Task: estimate the optB88-vdW//rev-vdW-DF2 result for the reaction CCHCH2CO* + O* → CCHCHCO* + OH* on Ru(0001) (remark: not checked against measurements).
Answer: energy of reaction with all species adsorbed separately 0.35 eV

Q: What does rev-vdW-DF2//r²SCAN+rVV10 give for the reaction Ru(dmbd)(CO)3 → Ru(dmbd)(CO)2* + CO (Ru(dmbd)(CO)3 = tricarbonyl(2,3-dimethylbutadiene)ruthenium) on OH-terminated amorphous HfO2 (6.7 OH nm⁻²) (slab cell with a surface area of 1.19 nm²) (remark: not checked against measurements; one patch of a glass that a learned potential made; other bonds change too)?
A: The ΔE_rxn (separated reactants → adsorbed products) is 0.63 eV, the E(separated products) − E(separated reactants) is 0.81 eV and the energy cost of desorbing the volatile by-product is 0.18 eV.

Q: What does r²SCAN+rVV10 give for the reaction [C6H5N]H* + MoF6 → [C6H5N]MoF5* + HF at a full inhibitor layer of aniline (bound by aniline → C6H6N* + ½ H2; 4.5 per nm²), less one molecule per cell, on bare TiN(100) (1.78 nm² cell) (remark: not checked against measurements)?
A: The E(separated products) − E(separated reactants) is -2.87 eV.

Q: What does rev-vdW-DF2//r²SCAN+rVV10 give for the reaction AlMe3 → AlMe2* + Me* (AlMe3 = trimethylaluminium) at a full inhibitor layer of acetic acid (bound by AcOH → C2H3O2* + ½ H2; 6.7 per nm²), less one molecule per cell, on bare Cu(111) surface (slab cell with a surface area of 1.48 nm²) (remark: not checked against measurements; the inhibitors move aside, over an unknown barrier)?
A: The ΔE_rxn (separated reactants → adsorbed products) is -1.79 eV.

Q: What does ωB97M-V//r²SCAN+rVV10 give for the reaction [C4H12NSi]* + Mo(CO)6 → [C4H12NSi]Mo(CO)5* + CO at a full inhibitor layer of bis(dimethylamino)dimethylsilane (bound by SiMe2(NMe2)2 + H* → SiC4H12N* + C2H7N; 2.1 per nm²), less one molecule per cell, on OH-terminated amorphous SiO2 (4.1 OH nm⁻²) (slab cell with a surface area of 1.45 nm²) (remark: not checked against measurements; one patch of a glass that a learned potential made; the reference layer relaxed to a lower form; the slab has a lower form)?
A: The ΔE_rxn (separated reactants → adsorbed products) is 0.15 eV and the E(separated products) − E(separated reactants) is 0.34 eV.

Task: estimate the optB88-vdW//rev-vdW-DF2 result for the reaction CH3* → CH2* + H* on Al/Ni-terminated NiAl(110) (remark: not checked against measurements).
Answer: energy of reaction with all species adsorbed separately 0.43 eV

Q: What does rev-vdW-DF2//r²SCAN+rVV10 give for the reaction O-H* + O-Ti(NMe2)3* → (O)2Ti(NMe2)2* + HNMe2 (later ligand exchange; following O-H* + Ti(NMe2)4 → O-Ti(NMe2)3* + HNMe2; the grafted Ti is bonded to one O of the surface) on hydroxylated anatase TiO2(001), with 4.7 terminal OH per nm² (1.28 nm² cell) (remark: not checked against measurements)?
A: The overall reaction energy to separated products, best site found is 0.04 eV.

Task: estimate the HSE06-D3(BJ)//r²SCAN+rVV10 result for the reaction O-H* + Ru(EtCp)(NC4H4) → O-Ru(EtCp)* + pyrrole (Ru(EtCp)(NC4H4) = (ethylcyclopentadienyl)(pyrrolyl)ruthenium) on amorphous WO3 with 4.1 OH per nm² (a model of tungsten's native oxide) (1.46 nm² cell) (remark: not checked against measurements; one patch of a glass that a learned potential made).
Answer: ΔE_rxn (separated reactants → adsorbed products) -1.18 eV, E(separated products) − E(separated reactants) -0.34 eV and energy cost of desorbing the volatile by-product 0.84 eV

Q: What does optB88-vdW//rev-vdW-DF2 give for the reaction NH2N* → NHN* + H* on Rh(111) (remark: not checked against measurements)?
A: The energy of reaction with all species adsorbed separately is 0.14 eV.

Task: estimate the RPBE//rev-vdW-DF2 result for the reaction Si2H6* → 2 SiH3* on Si-terminated IrSi(011) (axes b < a < c) (remark: not checked against measurements).
Answer: energy of reaction with all species adsorbed separately -2.23 eV

Task: estimate the rev-vdW-DF2//r²SCAN+rVV10 result for the reaction Ru(C6H6)(chd) → Ru(C6H6)* + chd (Ru(C6H6)(chd) = (benzene)(1,3-cyclohexadiene)ruthenium) on model native oxide of Cu: Cu2O(100), bridging OH coverage 5.6 per nm² (slab cell with a surface area of 1.43 nm²) (remark: not checked against measurements).
Answer: E(separated products) − E(separated reactants) 1.71 eV

Q: What does optB88-vdW//rev-vdW-DF2 give for Al(N(CH3)3)* → Al* + N(CH3)3* on Al-terminated RuAl(100) (remark: this method puts whole depositions too far uphill)?
A: The energy of reaction with all species adsorbed separately is -0.48 eV.

Task: estimate the optB88-vdW//rev-vdW-DF2 result for the reaction CH3C(O)CHC(CH2)O* → CH3C(O)CHCCH2* + O* on Sc/Si-terminated ScSi(010) (axes c < a < b) (remark: not checked against measurements; the program warned about an electronic state).
Answer: energy of reaction with all species adsorbed separately -0.17 eV

Q: What does rev-vdW-DF2 give for SiClOC(CH3)(CHC(CH3)(O))* → acac* + SiCl* on the Ru/Si-terminated (110) surface of CsCl-type RuSi (acac: acetylacetonate) (remark: not checked against measurements)?
A: The energy of reaction with all species adsorbed separately is 0.58 eV.

Task: estimate the optB88-vdW//r²SCAN+rVV10 result for the reaction [C2H5O]* + Mo(cht)(CO)3 → [C2H5O]Mo(cht)(CO)2* + CO (Mo(cht)(CO)3 = tricarbonyl(cycloheptatriene)molybdenum) at a full inhibitor layer of ethanol (bound by EtOH → C2H5O* + ½ H2; 5.9 per nm²) on bare Mo(110) (1.54 nm² cell) (remark: not checked against measurements; a spectator ligand has slipped on or left its metal).
Answer: E(separated products) − E(separated reactants) 1.33 eV

Q: What does r²SCAN+rVV10 give for the reaction O-H* + Ru(C6H6)(chd) → O-Ru(chd)(C6H6·H)* (Ru(C6H6)(chd) = (benzene)(1,3-cyclohexadiene)ruthenium) on OH-terminated amorphous Al2O3 (7.2 OH nm⁻²) (slab cell with a surface area of 1.11 nm²) (remark: not checked against measurements; one patch of a glass that a learned potential made; the slab has a lower form)?
A: The annealed-surface reaction energy, separated reactants to adsorbed products is -0.21 eV.